| Crystal | Space group | Theory | Result |
|---|---|---|---|
| ordered V2Ga0.5Al0.5N | P-6m2, no. 187 | r²SCAN | formation energy per atom -0.87 eV atom⁻¹ |
| NaLiTeO4 | I-4, no. 82 | HSE06 | cell parameter a 5.345 Å; density 3.176 g/cc; mean NN distance 1.915 Å; shortest Te–X distance (X in the first shell) 1.811 Å; d_max from Te to its first coordination shell 1.811 Å |